Computed values

When near-interfacial O_i defect in a SiO₂/Si₃N₄ stack (within amorphous Si₃N₄, 2.9 Å off interface 1, attached to 2 Si in charge state q = +1, to 2 Si in charge state q = -2) is calculated with DFT (r2SCAN) (remark: one site in one model; includes a wider rearrangement of the stack; not converged with the cell's size; the same calculation in HSE06 missed its lab check), the effective Hubbard correlation energy U of the defect at charge 0 is 2.52 eV and the effective Hubbard correlation energy U of the defect at charge -1 is -0.37 eV.

When the reaction Si-O + H2 → Si-H + H-O of one molecule with one Si-O bond in amorphous SiOCN containing 11 atomic percent hydrogen (modeled as Si₄₀O₄₀N₁₈C₁₀H₁₄) (at one 1.68 Å bond picked for a low transition state, with the attacked Si bonded to 2 O, 1 N and 1 C, and the leaving O to 2 Si at an angle of 153° to the bond, at the transition state) is calculated with r²SCAN+rVV10 (remark: the glass is a bond-switching model), the net Bader charge of the silicon atom under attack is 2.96 e, the Bader charge q(O) of the leaving atom is -1.50 e, the Bader charge of the molecule's attacking hydrogen is -0.54 e and the q_Bader(transferred H) is 0.46 e.

We ran HISS on a molecule of O₂ occupying an interstice of an amorphous InGaZnO₄ network quenched at 270 kelvin per picosecond (vs. gas-phase O₂, Fermi level set to the CB edge) (remark: a learned potential made the glass; not checked against measurements, and a related check on crystals missed; without dispersion) and found that its standard deviation of the formation energy across sites adjacent to voids in charge state 0 is 0.37 eV, its standard deviation of the formation energy across sites adjacent to voids in charge state -1 is 0.24 eV and its standard deviation of the formation energy across sites adjacent to voids in charge state -2 is 0.45 eV.

We ran transition-state theory on r²SCAN+rVV10 on Mo(CO)6 adsorbed on a full inhibitor layer of trimethoxy(propyl)silane (bound by Si(nPr)(OMe)3 + H* → SiC5H13O2* + CH4O; 2.8 per nm²), less one molecule per cell, on amorphous SiO₂ with 4.1 OH/nm² (1.45 nm² periodic slab, gas held at 10 Pa) (remark: not checked against measurements; one patch of a glass that a learned potential made; the slab has a lower form; with estimated vibrations) and found that its log₁₀ of the equilibrium fractional surface coverage of the undissociated molecule at 250 °C, reactions excluded is -6.3.

We ran B2GP-PLYP-D3(BJ)//ωB97X-D3(BJ) on the gas-phase dissociative ionization e⁻ + ZnMe(SMe) → ZnMe⁺ + SMe + 2 e⁻ (remark: not checked against measurements) and found that its thermodynamic energy threshold E_thr at 0 K is 10.58 eV.

We ran r²SCAN+rVV10 on a C atom (bonded to H and 2 C; one of 4 alike) of intact adsorbed MgCp2 on clean NiAl(110) slab (adsorbate coverage of 1.08 per nm²) (remark: partly dissociated, with a bond stretched by over 18%) and found that its internuclear distance of the carbon-hydrogen bond is 1.08 Å, its smallest bonded C–C distance is 1.40 Å, its maximum C–C bond length is 1.45 Å and its vertical distance above the highest heavy atom of the adsorbate-free surface is 2.4 Å.

When interstitial C near the interfaces of SiO₂ on 4H-SiC(0001) and (000-1) (1.0 Å into the amorphous SiO2 from interface 1, the Si face, (0001), of 4H-SiC against SiO2, bonded to 1 H + 1 O + 1 Si at charge +2, bonded to 1 O + 3 Si at charge -2) is calculated with HISS (remark: one site in one model; the defect moves or rebonds away from this site; the same calculation in HSE06 missed its lab check), the effective Hubbard correlation energy U of the defect at charge +1 is -0.67 eV.

When AlI adsorbed on the Al/Sc termination of Al₃Sc(111) is calculated with detailed balance with unit sticking on rev-vdW-DF2 (remark: this method missed its lab check on binding energies), the log10 of the thermal desorption rate constant k_des in s⁻¹ at 200 °C is -5.6, the log10 of the thermal desorption rate constant k_des in s⁻¹ at 300 °C is -1.9 and the log10 of the thermal desorption rate constant k_des in s⁻¹ at 400 °C is 0.8.

We ran PBE0-D3(BJ)//ωB97X-D3(BJ) on the gas-phase dissociative ionization e⁻ + SiH3(NC4H8) → SiH2(NC4H8) + H⁺ + 2 e⁻ (ligand: pyrrolidino) (remark: not checked against measurements) and found that its thermodynamic energy threshold E_thr at 0 K is 17.19 eV.

When the gas-phase reaction RuF4 → RuF3 + F is calculated with rev-vdW-DF2//PBE0-D3(BJ) (remark: not checked against measurements), the ΔH_rxn at 298 K is 403.7 kJ mol⁻¹.

We ran r²SCAN with spin–orbit coupling on Pd₃Ga₇ [No. 229] (structure optimized with r2SCAN) and found that its average Fermi velocity is 9.64 ×10⁵ m/s.

When Si at the (213̄1) twin boundary in hcp Ru (1 solute atom per 0.93 nm²) is calculated with RPBE (remark: the same calculation in r2SCAN missed its lab check), the ΔE_seg for the most stable segregation site, bulk Ru substitutional reference (negative = attractive) is -1.08 eV.